Simulation summary

Calculations on AgAu₄Ba₂Cd₂Zn (C222) with HSE06 hybrid DFT yield a transverse speed of sound in a polycrystal of 1.112 km/s and an elastic Debye temperature of 127.7 K.